DFT results

Formula & Case & Theory & Remark & Initial-state contribution to the In 1s binding energy shift from the average over In atoms in the defect-free film [eV] & Initial-state In 1s core-level binding energy shift relative to the same atom in the defect-free structure [eV] \\
\hline
amorphous InGaZnO4 generated with a cooling rate of 270 K/ps & In atom (neighbours O at 2.04, 2.10, 2.23, 2.29, 2.33 and 2.63 Å; nearest metal Ga at 2.92 Å; 3.8 Å from the defect) at an O vacancy (charge +2; the missing O was bonded to 1 In, 1 Ga and 1 Zn; nearest metals Ga at 1.7 Å, Zn at 2.4 Å, In at 2.9 Å, Zn at 3.1 Å and In at 3.6 Å) & r²SCAN & not checked against measurements; a learned potential made the glass; the structure isn't a minimum in HSE06; without the cell's charged background, about 0.2 eV higher per unit of positive charge; with the core hole its sign may differ & 0.45 & 0.81 \\